Q: What does DFT-LDA give for Ti substituting for Zr (13-fold site) in Zr6FeSb2 (P-62m) (8.33% Ti)?
A: The DOS near E$_F$ (about ±0.4 eV) is 0.998 states/eV per atom.

Task: estimate the DFT (PBEsol) result for Zr$_3$Mn$_2$Au (P4/mmm).
Answer: DOS near E$_F$ (about ±0.4 eV) 0.907 states/eV per atom

Task: estimate the HSE06 hybrid DFT result for an As atom occupying a Si lattice site in MnP-type palladium monosilicide (Pnma) (1 in 16).
Answer: DOS near E$_F$ (about ±0.4 eV) 0.236 states/eV per atom

Q: What does r2SCAN meta-GGA give for a neutral Cu vacancy in RuCuZn2 (P4/mmm) (32-atom cell)?
A: The DOS near E$_F$ (about ±0.4 eV) is 0.387 states/eV per atom.

Q: What does DFT (PBEsol) give for LaPd6Sb (P4/mmm)?
A: The DOS near E$_F$ (about ±0.4 eV) is 0.360 states/eV per atom.

Q: What does BEEF-vdW give for a substitutional La impurity at the Sr site (site 1 of 2) in AuSr$_{8}$N$_{4}$ (R-3m) (1 in 16)?
A: The DOS near E$_F$ (about ±0.4 eV) is 0.303 states/eV per atom.

Q: What does r2SCAN meta-GGA give for an As atom occupying an Al lattice site (11-fold site) in δ-Pd$_2$Al$_3$ (1 in 27)?
A: The DOS near E$_F$ (about ±0.4 eV) is 0.230 states/eV per atom.

Q: What does HSE06 hybrid DFT give for a Nb atom occupying a vanadium lattice site (site 1 of 2) in V$_3$Cr$_5$ (Cmmm) (1 in 12)?
A: The DOS near E$_F$ (about ±0.4 eV) is 0.551 states/eV per atom.

Q: What does r2SCAN meta-GGA give for a B atom occupying a N lattice site (site 2 of 2) in Ti$_7$C$_3$N$_4$ (R$\bar{3}$m) (8.33% B)?
A: The DOS near E$_F$ (about ±0.4 eV) is 0.297 states/eV per atom.

Task: estimate the HSE06+D3(BJ) result for an As atom occupying a S lattice site (site 6 of 6) in NbSnS$_3$Se (P3m1) (1 in 18).
Answer: DOS near E$_F$ (about ±0.4 eV) 0.263 states/eV per atom

Q: What does DFT (PBEsol) give for a Mo atom occupying a Fe lattice site (next to 4 Fe and 4 Si) in D03 triiron silicide (16.7% Mo)?
A: The DOS near E$_F$ (about ±0.4 eV) is 0.903 states/eV per atom, the spin polarization around the Fermi energy is 7.63 %, the total spin magnetic moment of the cell is 7.45 μB and the largest local magnetic moment (spin contribution) is 2.223 μB.

Task: estimate the DFT-LDA result for BaPbTaNbO$_6$ (I4/mmm).
Answer: DOS near E$_F$ (about ±0.4 eV) 0.317 states/eV per atom

Task: estimate the DFT (PBEsol) result for a neutral vacancy on the Pt sublattice in Cr3Si-type Ta$_3$Pt (32-atom cell).
Answer: DOS near E$_F$ (about ±0.4 eV) 0.939 states/eV per atom

Q: What does DFT (PBEsol) give for Sn substituting for As in Cu3AsS4 (I-42m) (1 in 4)?
A: The DOS near E$_F$ (about ±0.4 eV) is 0.335 states/eV per atom.

Q: What does r2SCAN meta-GGA give for a B atom occupying a C lattice site in Hf$_2$ZnC (P6$_3$/mmc) (1 in 8)?
A: The DOS near E$_F$ (about ±0.4 eV) is 0.542 states/eV per atom.

Task: estimate the HSE06 hybrid DFT result for a Cd atom occupying a Mg lattice site in MgCuIn$_4$ (I4/mcm) (1 in 4).
Answer: DOS near E$_F$ (about ±0.4 eV) 0.267 states/eV per atom

Q: What does DFT (PBEsol) give for Cd substituting for Al in C15 ScAl2 (Fd-3m) (1 in 16)?
A: The DOS near E$_F$ (about ±0.4 eV) is 0.596 states/eV per atom.

Q: What does OFR2 give for a neutral vacancy on the Ta sublattice (next to 2 Mo and 6 W) in Ta$_6$W$_5$Mo (Immm) (24-atom cell)?
A: The DOS near E$_F$ (about ±0.4 eV) is 0.846 states/eV per atom.

Task: estimate the r2SCAN+D4 result for the neutral F self-interstitial in RbNaHgF$_6$ (P312) (27-atom cell) (remark: doubtful: the average over energy may be far from the value at the Fermi level itself, and can even change the other way).
Answer: DOS near E$_F$ (about ±0.4 eV) 0.465 states/eV per atom

Q: What does r2SCAN meta-GGA give for neutral Sc on the vanadium site in ScV$_2$B$_6$ (P6/mmm) (27-atom cell)?
A: The DOS near E$_F$ (about ±0.4 eV) is 0.235 states/eV per atom.

Task: estimate the HISS result for Ba$_8$La (I4/mmm).
Answer: DOS near E$_F$ (about ±0.4 eV) 1.505 states/eV per atom

Q: What does OFR2 give for a La atom occupying an Y lattice site in Y$_3$Sc$_2$Sb$_3$ (P6$_3$/mcm) (16.7% La)?
A: The DOS near E$_F$ (about ±0.4 eV) is 0.853 states/eV per atom.

Task: estimate the r2SCAN+rVV10 result for a Cu atom occupying an Ir lattice site (site 1 of 3) in La$_2$TiIr$_4$Ge$_3$ (C222) (1 in 12).
Answer: DOS near E$_F$ (about ±0.4 eV) 0.656 states/eV per atom

Q: What does GFN1-xTB (tight binding) give for a neutral vacancy on the C sublattice (next to 3 Si and 1 Sn) in SnSi$_3$C$_2$Ge$_2$ (P3m1) (32-atom cell)?
A: The DOS near E$_F$ (about ±0.4 eV) is 0.221 states/eV per atom.